Computed values

Task: estimate the SevenNet-0 (machine-learned potential) result for orthorhombic ordered Sn0.75Ge0.25O2 (Cmmm, #65).
Answer: energy difference ΔE with respect to the Immm ordered configuration -6.107 meV per atom